Calculations on the first transition state in the aqueous cleavage of the Si-O bond of Si(OSiH3)2(OH)-OSiH3 (a cluster model of SiO2) by acetic acid (3 further explicit waters, etchant at 1 mol/L, associative path; at this point: Si-O forms and 2 H transfers) with B3LYP-D4/C-PCM yield a Si-O distance (bond to the leaving group) of 1.637 Å, a magnitude of the imaginary frequency of 75 cm-1, a Si-O distance (forming bond) of 2.185 Å and an angle between the forming bond and the bond to the leaving group of 82 degrees.
Calculations on tetragonal P42/nmc ZrO2 (pinned to the (001) surface mesh of the polar phase at +2% biaxial strain, own lowest-energy film orientation) with r2SCAN+rVV10 (remark: this method missed its lab check; the tetragonal cell is distorted, and is tetragonal only on average) yield an energy relative to the polar Pca21 film of -13.9 meV per formula unit.
With RPBE on rescaled r2SCAN geometries, we obtain for a free-standing [100] nanowire (d = 0.87 nm) of Al (aluminium) in Fm-3m (periodic cell containing 15 atoms) a density of states at the Fermi level of 0.528 states/(eV atom).
Calculations on a single gas-phase pair of neutral V and Te atoms (lowest electronic state identified) with scalar-relativistic r2SCAN yield an energy of the next electron configuration found above the lowest (2 Å apart) of 0.49 eV and an energy of the next electron configuration found above the lowest (2.2 Å apart) of 0.40 eV.
Calculations on c-[CH(SiH2)CHCHCHCH] adsorbed on NiSi2(111) with Si termination with rev-vdW-DF2 (remark: this method missed its lab check) yield a formation energy (against SiH4(g), CH4(g) and H2(g)) of 4.47 eV.
With PBE0-D3(BJ)//ωB97X-D3(BJ), we obtain for dissociative electron capture by CHF2CF2CHF2 in the gas phase giving CHF2CF2 + CHF2⁻ (parent molecule: 1,1,2,2,3,3-hexafluoropropane) (remark: not checked against measurements) a thermochemical threshold energy at 0 K of 3.23 eV.
Calculations on H on the C site (H_C) in zinc blende carborundum (1E20 defects/cm3 of charge +1, H shifted off its lattice site (interstitial-like, adjacent vacancy), phonon scattering by carriers not included) with r2SCAN + T-matrix and Boltzmann transport (remark: this method missed its lab check on dopants that give free carriers) yield a mean phonon-defect scattering rate from the mass change alone (2 THz) of 0.0096 ns⁻¹, a mean phonon-defect scattering rate from the mass change alone (3 THz) of 0.049 ns⁻¹, a mean phonon-defect scattering rate from the mass change alone (4 THz) of 0.15 ns⁻¹, a mean phonon-defect scattering rate from the mass change alone (6 THz) of 0.77 ns⁻¹, a mean phonon-defect scattering rate from the mass change alone (8 THz) of 2.8 ns⁻¹ and a mean phonon-defect scattering rate from the mass change alone (12 THz) of 6.0 ns⁻¹.
With LAK on r2SCAN geometries, we obtain for an O atom (bonded to 1 In, 1 Ga and 1 Zn; 3.42 Å from the defect) at an O vacancy (charge +2; the missing O was bonded to 1 Ga and 2 Zn; nearest metals Ga at 2.5 Å, Zn at 2.8 Å, Zn at 2.9 Å, In at 3.0 Å and Ga at 3.7 Å) in low-density a-InGaZnO4 (ρ = 4.75 g/cm³) (remark: such values missed their lab check; a learned potential made the glass) a quadrupole coupling C_Q of ¹⁷O of 4.39 MHz.
Calculations on an O atom (bonded to H and O) of intact adsorbed H2O2 on clean RuAl(110) (surface coverage 1.00 nm⁻²) with PBEsol ΔSCF on r2SCAN+rVV10 geometries (remark: not checked against measurements; at best metastable, as a reacted form is lower) yield a core-level O 1s binding-energy shift (relative to O bonded to H and O in gaseous H2O2, after adding the adsorbate-free surface's work function) of -4.56 eV.
With HSE06 ΔSCF on r2SCAN geometries, we obtain for Sb on the N site (Sb_N) in β-trisilicon tetranitride (charge 0, on the N site with 3 Si at 1.73 to 1.74 Å, atom: Sb with 4 Si at 2.34 to 2.91 Å and 4 N at 2.83 to 2.88 Å, part of the defect) (remark: such values missed their lab check, which had only other elements) a core-level Sb 3d binding-energy shift (relative to Sb on Si's site at charge +1) of -4.47 eV.
Calculations on the bcc W(001) / 4 atomic planes of rock-salt TiN(001) / bcc W(001) junction (stack given from the bottom up, maximum strain 2.9%, parallel close-packed rows) with LAK + Landauer transport (remark: the same calculation in r2SCAN missed its lab check on sharp joins of pure metals; an idealized interface) yield a specific resistance of 7.72 fΩ m², a mean electron reflection probability of 86.2 % and a Landauer conductance per area of 0.1117 ×10¹⁵ S/m².
Calculations on isolated Mo(ads) at step B (triangular microfacet) of Cu(111) with transition-state theory on r2SCAN+rVV10 (remark: this method missed its lab check on barriers; the adatom is metastable, as it's lower once it enters or rearranges the surface; only a scale, as the barrier is under 3 kT) yield a rate per path of hopping on the terrace (25 °C) of 5e+11 s⁻¹, a rate per path of hopping on the terrace (100 °C) of 5.5e+11 s⁻¹, a rate per path of hopping on the terrace (250 °C) of 6.3e+11 s⁻¹ and a rate per path of hopping on the terrace (400 °C) of 6.7e+11 s⁻¹.
With harmonic transition-state theory on optB88-vdW//rev-vdW-DF2, we obtain for CHCHCHCHC* decomposition to CHCHCH* + CHC* on an Si-terminated PtSi(011) slab with axes labelled so that b < a < c (remark: the same calculation in rev-vdW-DF2 missed its lab check on barriers; the surface itself rearranges) a log10 of the forward rate constant in s⁻¹ (200 °C) of -2.6, a log10 of the forward rate constant in s⁻¹ (300 °C) of 0.3 and a log10 of the forward rate constant in s⁻¹ (400 °C) of 2.3.
Calculations on the gas-phase protolysis Ir(acac)(cod) + HI → Ir(cod)I + Hacac (Hacac: acetylacetone (enol), acac: acetylacetonate, cod: 1,5-cyclooctadiene) with ωB97M-V//ωB97X-D3(BJ) yield a Eckart tunneling factor at the highest transition state (100 °C) of 1, a Eckart tunneling factor at the highest transition state (200 °C) of 1, a Eckart tunneling factor at the highest transition state (300 °C) of 1 and a Eckart tunneling factor at the highest transition state (400 °C) of 1.
Calculations on an O atom (neighbours Zn at 1.97 Å (which has 4 O), Zn at 1.99 Å (4 O), Zn at 2.01 Å (5 O), Zn at 2.02 Å (4 O)) in amorphous indium zinc oxide with an atomic In:Zn ratio of 1:3 (no defects, quench #3, broadening = 1 eV, energy calibrated to expt. ZnO peak) with LAK with a full core hole on r2SCAN geometries (remark: not checked against measurements; a learned potential made the glass) yield a peak cross-section of the O K-edge absorption (1st of 4 peaks) of 0.84 Mb, a peak cross-section of the O K-edge absorption (2nd of 4 peaks) of 0.95 Mb, a peak cross-section of the O K-edge absorption (3rd of 4 peaks) of 0.55 Mb and a peak cross-section of the O K-edge absorption (4th of 4 peaks) of 0.38 Mb.
Calculations on magnesium- and vanadium-codoped wurtzite AlN, with 16.7% and 8.33% of cation sites occupied, respectively (stress-free, Al36Mg8V4N48 SQS supercell, one configuration) with HSE06 (remark: the same calculation in r2SCAN+rVV10 missed its lab check) yield an optical permittivity perpendicular to c of 4.62 and an optical permittivity along c of 4.82.